We ran HSE06 on the (110) surface of V3C [Cmcm, no. 63] (film 8.4 angstroms in thickness) (remark: doubtful: it includes the strain energy of another functional's geometry) and found that its surface energy is 3.58 J/m².
When the (001) surface of Al2Pt8Rh [C2/m, no. 12] (film 11.8 angstroms in thickness) is calculated with HSE06 (remark: doubtful: it includes the strain energy of another functional's geometry), the surface energy is 1.91 J/m².
When the (100) surface of RuO2 [C2/m] (6.9 Å film) is calculated with SevenNet-0 (machine-learned potential), the surface energy is 1.01 J/m².
When the (010) surface of BaMgF4 [Cmcm] (7.2 Å film) is calculated with r2SCAN-L (remark: doubtful: it includes the strain energy of another functional's geometry), the surface energy is 0.34 J/m².